GFN1-xTB (tight binding) gives ordered Ga0.5Al0.5As0.5P0.5 (I2_12_12_1, #24) an energy of mixing from GaAlP2 and GaAlAs2 in the P-4m2 structure of -26.94 meV/atom. GFN1-xTB (tight binding) predicts that ordered Ga0.5Al0.5As0.75P0.25 (Fmm2, #42) has an energy of mixing from GaAlP2 and GaAlAs2 in the P-4m2 structure of -18.52 meV/atom.